Simulation summary

Q: What does r²SCAN give for a (110) surface slab of ScPt2In (about 7 Å thick, with Al for the outermost In) (remark: doubtful)?
A: The work function Φ is 4.31 eV.